Simulation summary

[r2SCAN] Li₆PO₅I [F4̄3m] (remark: doubtful): hole mass (harmonic mean over directions) = 3.498 m_e
[HSE06+D3(BJ)] ordered P₂Se₀.₅S₀.₅ [P1̄]: hole mass (harmonic mean over directions) = 0.605 m_e, highest zone-centre vibration of the computed cell = 528.1 cm⁻¹, energy of mixing from P2Se and P2S in the C2/m structure = -1.426 meV/atom